| Formula | Space group | System | Method | Result |
|---|---|---|---|---|
| C₆NbTa₂V₃ | P-3m1 | - | HSE06 hybrid DFT | calculated bandgap energy 0.00 eV |
| CuF₆Ge | P-1 | -1.5% biaxial strain in the (001) plane, other dimensions held | DFT (PBEsol) | wavenumber of the lowest-lying optical phonon at the Brillouin zone centre (negative if imaginary) 113.3 cm⁻¹ |